- ScCoF6 (space group R-3): DFT-LDA (remark: doubtful: the average over energy may be far from the value at the Fermi level itself, and can even change the other way) mean density of states in a window of roughly ±0.2 eV centred on E_F 0.913 states/eV per atom
- Co₄Al₃Ge (space group P4/mmm), at 10 GPa: MS-B86bl mean density of states in a window of roughly ±0.2 eV centred on E_F 0.327 states/eV per atom, spin polarization near the Fermi level 58.76 %, maximum atom-resolved spin moment 0.696 μB